Computed values

Within HSE, MgCd3S3Te (space group Pmn21, #31) (remark: doubtful: two programs disagree under PBEsol) is found to have an atomic volume of 27 Å^3/atom.